Calculated properties

The point defect Nb_Fe in ferrite (Fe) was studied in RPBE, where its local moment of the impurity atom equals -0.6 μB and its total magnetization change on defect formation equals -3.1 μB.